Task: estimate the DFT (PBEsol) result for La2Pd2Si3Ge (#38).
Answer: density of states within about 0.4 eV of the Fermi level 0.392 states/eV per atom and energy of mixing from LaPdGe2 and LaPdSi2 in the Cmcm structure -10.98 meV/atom

Q: What does SG4 give for a lutetium atom occupying a hafnium lattice site in ordered Hf0.5Ti0.5Te2 (#10) (1 of 4 replaced)?
A: The density of states within about 0.4 eV of the Fermi level is 0.392 states/eV per atom.

Q: What does DFT (PBEsol) give for a neutral Al vacancy (18-fold site) in ZrCrAlC (P-6m2) (32-atom cell)?
A: The density of states within about 0.4 eV of the Fermi level is 0.761 states/eV per atom, the spin polarisation near the Fermi level is 8.16 %, the net spin moment of the cell is 8.318 μB and the largest spin moment on one atom is 1.095 μB.

Task: estimate the r2SCAN+rVV10 result for a neutral iron-on-cobalt antisite defect (14-fold site) in FeCoAl (#156) (calculated in a cell of 36 atoms).
Answer: density of states within about 0.4 eV of the Fermi level 0.644 states/eV per atom, spin polarisation near the Fermi level -39.04 %, net spin moment of the cell 40.35 μB and largest spin moment on one atom 2.824 μB

Task: estimate the MS-B86bl result for a neutral bismuth-on-tin antisite defect in Hf4SnC2Bi (#187) (calculated in a cell of 32 atoms).
Answer: density of states within about 0.4 eV of the Fermi level 0.401 states/eV per atom

Task: estimate the DFT (r2SCAN) result for a lead atom occupying an aluminum lattice site (site 5 of 5) in Ag3Al5 (#99) (1 of 20 replaced).
Answer: density of states within about 0.4 eV of the Fermi level 0.313 states/eV per atom

Task: estimate the rev-vdW-DF2 result for Ni5SiAs (#123).
Answer: density of states within about 0.4 eV of the Fermi level 0.527 states/eV per atom

Q: What does DFT (PBEsol) give for a boron atom occupying a carbon lattice site (site 2 of 2) in Y2C2Se (#2) (1 of 12 replaced)?
A: The density of states within about 0.4 eV of the Fermi level is 0.287 states/eV per atom.

Task: estimate the BEEF-vdW result for a bismuth atom occupying an antimony lattice site in ordered ScAs0.5Sb0.5 (#194) (1 of 8 replaced) (remark: doubtful).
Answer: density of states within about 0.4 eV of the Fermi level 0.273 states/eV per atom

Task: estimate the r2SCAN-L result for a neutral tantalum monovacancy (4-fold site) in T2-Ta5B2Si (calculated in a cell of 32 atoms).
Answer: density of states within about 0.4 eV of the Fermi level 0.302 states/eV per atom

Q: What does DFT (PBEsol) give for Zr5TaAsN5 (#1) (two widely spaced dopants)?
A: The density of states within about 0.4 eV of the Fermi level is 0.364 states/eV per atom.

Task: estimate the hybrid DFT (HSE06) result for Hf2TaS4Se2 (#156).
Answer: density of states within about 0.4 eV of the Fermi level 0.215 states/eV per atom

Task: estimate the rVV10 result for a neutral V-on-W antisite in Zr2V3W (R-3m) (24-atom cell).
Answer: density of states within about 0.4 eV of the Fermi level 1.558 states/eV per atom

Q: What does hybrid DFT (HSE06) give for LaScZn4 (#216)?
A: The density of states within about 0.4 eV of the Fermi level is 0.503 states/eV per atom.

Task: estimate the r2SCAN+rVV10 result for a lead atom occupying an arsenic lattice site (site 1 of 2) in Sc4As3Te (#194) (1 of 18 replaced).
Answer: density of states within about 0.4 eV of the Fermi level 0.284 states/eV per atom

Q: What does DFT (r2SCAN) give for a cadmium atom occupying an indium lattice site (site 2 of 4) in In4N3P (#156) (1 of 16 replaced)?
A: The density of states within about 0.4 eV of the Fermi level is 0.078 states/eV per atom.